## orthorhombic Rb4HICl2 (No. 65)
r²SCAN results
average distance from I to its 6 nearest neighbors: 3.563 Å

## Cs6Au2IBr3 (C2)
HSE06 results
average distance from I to its 6 nearest neighbors: 3.830 Å
average distance from Br to its 6 nearest neighbors: 3.702 Å

## monoclinic Cs4AuI2Cl (No. 10)
r²SCAN results
average distance from I to its 6 nearest neighbors: 3.850 Å

## monoclinic ordered K0.5Na0.5InI1.5Br0.5 (No. 6)
HSE06 results
average distance from I to its 6 nearest neighbors: 3.492 Å
average distance from Br to its 6 nearest neighbors: 3.366 Å

## K5AuI4 (C2/m)
r²SCAN results
average distance from I to its 6 nearest neighbors: 3.529 Å